Formula; Space group; System; Theory; Result
Co2Ni3Al3; Amm2; at 5 GPa; PBEsol; net moment 0.12 μB/atom
Hf6SnBi2; P-6; -; r²SCAN; "density 13.01 g/cm³; mean distance to the nearest neighbour 2.913 Å"